Calculated properties

DFT (r2SCAN) predicts that an O atom (bonded to 1 In, 2 Ga and 1 Zn at 1.89 to 2.16 Å) in amorphous 1:2:1 indium-gallium-zinc oxide (pristine, quenched model 7) (remark: such values missed their lab check; a learned potential made the glass) has a quadrupole coupling C_Q of ¹⁷O of 2.32 MHz and a field-gradient asymmetry η of 0.75.
HSE06+D3(BJ)//r2SCAN+rVV10 predicts that a 2-atom Mg cluster on bare wurtzite ZnO(10-10) (lowest form found, unreacted with the surface) (remark: the same calculation in r2SCAN+rVV10 missed its lab check; rests on an intact structure that is metastable against reacting with the surface; the program warned about an electronic state) has a binding energy per atom against isolated adatoms (positive if bound) of 0.02 eV, an energy to detach one atom as an isolated adatom of 0.04 eV and a binding energy per atom against free atoms (positive if bound) of 1.79 eV.
DFT (r2SCAN) predicts that the 12 non-hydroxyl O atoms (those within 4 Å of the defect) at interstitial H (charge -1; as a hydroxyl; nearest metals In at 2.3 Å, In at 2.6 Å, In at 2.7 Å, In at 2.9 Å and In at 3.0 Å) in amorphous In2O3 (remark: not checked against measurements; a learned potential made the glass; metals trap two of the electrons, and in HSE06 such forms are almost never as stable as charge +1; includes a lasting rearrangement of the glass; without the cell's charged background, about 0.2 eV higher per unit of positive charge) has a mean initial-state O 1s binding-energy shift (relative to the same atoms without the defect) of -0.01 eV.
r2SCAN+rVV10 gives a shorted thin-film capacitor of wurtzite-structured Al0.67Sc0.33N(0001) with Ti-terminated TiN(111) as top and bottom electrodes (8 cation planes thick, ordered alloy with zigzag chains of the rarer cation, rock-salt TiN strained to fit the film, abrupt single-domain model, polarized from bottom to top, with one N vacancy in the layer of cation plane 7 from the bottom, one per 55 Å², neutral cell, planes counted from the interface that the polarization points away from) (remark: not checked against measurements; the electrode is strained by up to 5.6%) a density of states at the Fermi level in cation plane 1 of 0.049 per eV per cation, a density of states at the Fermi level in cation plane 2 of 0.0073 per eV per cation, a density of states at the Fermi level in cation plane 3 of 0.00075 per eV per cation, a density of states at the Fermi level in cation plane 4 of 0.00013 per eV per cation, a density of states at the Fermi level in cation plane 5 of 0.00017 per eV per cation and a density of states at the Fermi level in cation plane 6 of 0.0014 per eV per cation.
ωB97M-V/SMD//B3LYP-D4 predicts that Ge–O bond cleavage in Ge(SiH3)3-OH (a cluster model of SiGe) by HCl in aqueous solution (3 additional explicit water molecules, 1 M preassociated etchant, direct pathway without an adduct, not the lowest pathway found) (remark: this method missed its lab check) has a Gibbs energy barrier at 25 °C (largest rise from the reactants or any minimum reached first) of 21.3 kJ/mol.
r2SCAN+rVV10 predicts that the etch step (*N)3Si(NH2) + HF(g) + NH3(g) → (*N)3SiF + NH3(g) + NH3(g) (HF replacing NH2, with NH3 as the proton's relay) on amorphous Si3N4 with 4.3 NH2 and 4.3 NH per nm² (at the Si that starts bonded to N at 1.72, N at 1.75, N at 1.77 and N at 1.77 Å, whose 1.72 Å bond breaks, 1.16 nm² cell) (remark: this method missed its lab check on barriers; its edge-sharing tetrahedra may be unusually reactive; one patch of a glass that a learned potential made; one site of one small amorphous model; the barrier may be largely the molecule's release from another site; the surface is metastable, as it has a lower form) has an activation barrier (from the adsorbed state) of 1.36 eV.
DFT (r2SCAN) gives a Zn atom (bonded to 5 O; 3.59 Å from the defect) at an O vacancy with one H 4.2 Å away (charge -1; as H on metal; the missing O was bonded to 2 In and 2 Zn; the metals nearest to the vacant site are In at 1.6 Å, Zn at 2.0 Å, Zn at 2.5 Å, In at 3.1 Å and Zn at 3.3 Å) in amorphous In-Zn mixed oxide with a molar In-to-Zn ratio of 1:2 (remark: not checked against measurements; a learned potential made the glass; it may ionize in a larger cell; metals trap two of the electrons, and in HSE06 such forms are almost never as stable as charge +1; without the cell's charged background, about 0.2 eV higher per unit of positive charge; with the core hole its sign may differ) an initial-state Zn 1s binding-energy shift (relative to its element's mean in the defect-free film) of -0.22 eV and an initial-state Zn 1s binding-energy shift (relative to the same atom without the defect) of 0.03 eV.
r2SCAN on HSE06 geometries predicts that Fe on Hf's site in HfSiO4 [I41/amd] (charge -1, spin 5/2, about D2d symmetry, nucleus: Si with 4 O at 1.62 to 1.63 Å, 3.56 Å from the atom with the most spin, mean of 4 alike) has a net spin on the atom (in its Voronoi cell) of 0.006 electrons.
harmonic transition-state theory on rev-vdW-DF2 predicts that the reaction CoCl2* → CoCl* + Cl* on Al/Co-terminated CoAl(110) precovered with 5.5 C2H5 per nm² (0.91 nm² cell) (remark: this method missed its lab check on clean surfaces' barriers; the program warned about an electronic state; the layer rearranges into a higher form than its reference, and a lower one may exist; the saddle has no imaginary mode on a rigid slab; the search may have missed a lower arrangement of the layer) has a log10 of the backward rate constant in s⁻¹ (300 °C, per site at unit coverages) of 3.1.
optB88-vdW on rev-vdW-DF2 geometries gives an ordered monolayer of the carboxylic acid C5H10O2 (R-COOH → RCOO* + ½ H2, R = butyl) on bare (111)-oriented nickel surface (Γ = 3.85 molecules nm⁻², 1/cell) (remark: not checked against measurements) a reaction energy per molecule (from the uncoated surface and the gas, negative if favourable) of -1.36 eV.
r2SCAN on r2SCAN+rVV10 geometries predicts that reacted Hf(NEtMe)4 (split into C9H24HfN3 (on Mo and O) and C3H8N (on Mo)) on Mo(110) surface with a 1/2 ML (2×1) oxygen overlayer in threefold sites (areal coverage of 0.55 per square nanometer) (remark: other products may be lower) has a work function with the adsorbate of 3.88 eV.
HSE06 ΔSCF predicts that an O atom (bonded to 2 Si at 1.79 to 1.91 Å and 1 In at 2.19 Å; 2.4 Å from the defect's centre; 0.4 Å into the amorphous SiO2 from the interface) at interstitial O (charge -2; 1.6 Å into the amorphous SiO2 from the interface) in a stack of amorphous SiO2 on amorphous InGaZnO4 (remark: atoms' shifts narrowly missed their lab check; one small model of the interface; includes a wider rearrangement of the stack; atoms move off their sites; includes this model's interface dipole) has a core-level O 1s binding-energy shift (relative to the mean line inside the amorphous InGaZnO4 without the defect) of -0.91 eV.
r2SCAN ΔSCF predicts that Zr-site Al paired with Zr-site Al (Al_{Zr}–Al_{Zr}) in m-zirconia (charge -2, atom: Al with 6 O at 1.87 to 2.26 Å, part of the defect) (remark: such values missed their lab check, which had only other elements) has a core-level Al 2p binding-energy shift (relative to Al on Zr's site at charge -1) of -0.40 eV, an initial-state part of the Al 2p shift (relative to Al on Zr's site at charge -1) of -0.43 eV and a final-state (screening) part of the Al 2p shift (relative to Al on Zr's site at charge -1) of 0.03 eV.
HSE06 on r2SCAN geometries gives an O atom (bonded to 2 In and 1 Ga at 1.86 to 2.18 Å) in amorphous In-Ga mixed oxide with a molar In-to-Ga ratio of 1:1 (pristine, quenched model 6) (remark: such values missed their lab check; a learned potential made the glass) a quadrupole coupling C_Q of ¹⁷O of 5.87 MHz.
B3LYP-D4/C-PCM gives the intermediate in the aqueous oxidation of the Si-Ge bond of SiF3-Ge(SiH3)3 (a cluster model of SiGe) by HO2⁻ (3 further explicit waters, etchant at 1 mol/L, multistep oxidation; at this point: adduct) a Si-Ge distance (bond to the leaving group) of 2.418 Å, a Si-O distance (new bond) of 1.762 Å and an angle between the new bond and the bond to the leaving group of 84 degrees.
r2SCAN on HSE06 geometries predicts that Al-site B paired with a N interstitial (B_{Al}–N_{i}) in 2H-aluminum nitride (charge +1, spin 1, about Cs symmetry, nucleus: N with 1 N at 1.27 Å, 1 B at 1.62 Å and 1 Al at 2.02 Å, part of the defect and with the most spin) (remark: the ground state is unsure) has a net spin on the atom (in its Voronoi cell) of 0.821 electrons.
binary-encounter-Bethe (BEB) theory on G0W0 levels//ωB97X-D3(BJ) predicts that gaseous Rh(NH3) (name: amminerhodium) (remark: not checked against measurements) has an electron-impact ionization rate coefficient (Maxwellian electrons, kT = 2 eV) of 3.4e-15 m³/s, an electron-impact ionization rate coefficient (Maxwellian electrons, kT = 3 eV) of 1.3e-14 m³/s, an electron-impact ionization rate coefficient (Maxwellian electrons, kT = 5 eV) of 4.7e-14 m³/s and an electron-impact ionization rate coefficient (Maxwellian electrons, kT = 10 eV) of 1.5e-13 m³/s.
a mean-field microkinetic model on r2SCAN+rVV10//rev-vdW-DF2 (worse than guessing on published processes) predicts that Cu growth on Cu(111) by thermal ALD with alternating pulses of Cu(acac)2 and HCOOH (doses: 10 Pa for 2 s then 100 Pa for 10 s, with 5 s purges, acac: acetylacetonate) (remark: this model missed its lab check; the precursor already loosens a ligand as it lands; the model has no sink for the precursor's carbon, so any that stays limits growth; self-limited growth) has a net Cu growth per cycle (100 °C) of 1.6 atoms/nm², a net Cu growth per cycle (200 °C) of 1.0 atoms/nm² and a net Cu growth per cycle (300 °C) of 3.1 atoms/nm².
hybrid DFT (HSE06) predicts that In on Hf's site near the interface of amorphous HfO2 on amorphous In2O3 (5.4 Å into the amorphous HfO2 from interface 1, at a site bonded to 7 O) (remark: one site in one model; a metastable level; this method missed its lab check) has a transition level above valence band of amorphous In2O3 (0/-1) of 0.73 eV, a transition level below conduction band of amorphous In2O3 (0/-1) of 1.31 eV, a transition level above valence band of amorphous HfO2 (0/-1) of 0.99 eV and a transition level below conduction band of amorphous HfO2 (0/-1) of 4.56 eV.
r2SCAN+rVV10//rev-vdW-DF2 predicts that IrF6 on Ir(211) with 7.3 preadsorbed CO per nm² (A = 1.09 nm²) (remark: the same calculation in rev-vdW-DF2 missed its lab check on clean surfaces; an adsorbed state may be short-lived; the layer has a lower arrangement that the search missed; it binds differently on the clean surface) has a change in adsorption energy from the clean surface (positive if weaker) of 0.30 eV.
one-shot HSE06 on r2SCAN+rVV10 orbitals and geometries gives a free-standing (001) film of 6 cation layers cut from antipolar orthorhombic (Pbca) HfO2 (indexed on a 10.0 × 5.2 × 5.0 Å cell, bare, doped with 1 Ti for Hf per 52 Å² cell, dopants in the outermost cation layer) (remark: not checked against measurements; the k-mesh can miss a band edge) an ionisation energy (face near the dopants) of 7.29 eV, an ionisation energy (far face) of 7.84 eV, an electron affinity (face near the dopants) of 2.38 eV, an electron affinity (far face) of 2.93 eV and a calculated band gap (counting any surface states) of 4.91 eV.
DFT (LDA) gives a periodic (001) heterostructure of alternating SrTiO3 and CaTiO3 perovskite layers (alternating 3 and 1 cation layers, stress-free, SG Pmc2₁ (No. 26), pseudocubic a ≤ b) (remark: not checked against measurements; omits the quantum motion that keeps real SrTiO3 non-polar) a mean polar displacement of Ti along a of 0.034 Å, a mean polar displacement of Ti along b of 0.034 Å and a mean polar displacement of Ti along c of 0.000 Å.
PBEsol ΔSCF on HSE06 geometries gives an N atom (bonded to 2 Si at 1.61 to 1.64 Å with an angle of 117°; 0.0 Å from the defect's centre; 4.4 Å into the amorphous Si3N4 from the interface) at an N dangling bond (backed by two Si) (charge -1; 4.4 Å into the amorphous Si3N4 from the interface) in a stack of SiO2/Si3N4 stack (remark: atoms' shifts narrowly missed their lab check; one small model of the interface) a core-level N 1s binding-energy shift (relative to the mean line inside the amorphous Si3N4 without the defect) of -2.43 eV, an initial-state part of the N 1s shift (relative to the mean line inside the amorphous Si3N4 without the defect) of -2.35 eV and a final-state (screening) part of the N 1s shift (relative to the mean line inside the amorphous Si3N4 without the defect) of -0.08 eV.
hybrid DFT (HSE06) gives C-site Cl paired with Si-site Ti (Cl_{C}–Ti_{Si}) in 4H-silicon carbide (4H polytype, charge +2, spin 1/2, on the quasi-cubic site of C and the quasi-cubic site of Si, about Cs symmetry, nucleus: C with 3 Si at 1.82 to 1.85 Å and 1 Ti at 2.03 Å, 2.03 Å from the atom with the most spin, mean of 2 alike) an isotropic ¹³C hyperfine coupling a of -8.24 MHz, an axial ¹³C hyperfine coupling b (A∥ = a + 2b) of 2.56 MHz, a net spin on the atom (in its Voronoi cell) of 0.027 electrons, a net s spin on the atom (in its PAW sphere) of -0.001 electrons and a net p spin on the atom (in its PAW sphere) of 0.004 electrons.